Calculated properties

The (10-10) surface of Cu18In9Ga8SbO36 (P-3m1) was studied in r2SCAN, where its surface energy per unit area equals 0.58 J/m2. Within r2SCAN, a CrB-type HfAl(130) slab is found to have a surface energy per unit area of 2.03 J/m2.